Task: estimate the r2SCAN+rVV10 result for C32H26Mn2N4O10 (P-1, #2).
Answer: average spin moment ms per Mn site including the moments it induces 5 μ_B